Computed values

Sr2NF (Fd-3m), (001) surface, 5.3 Å film
functional: r²SCAN+D4
surface energy: 0.58 J/m²

Fe2Al(0 0 1) surface (I41/amd), 16.7 Å thick
functional: GGA-PBEsol
mean distance to the nearest neighbour: 2.496 Å
distance between the film's outermost nuclei: 14.78 Å
shortest distance between two atoms: 2.444 Å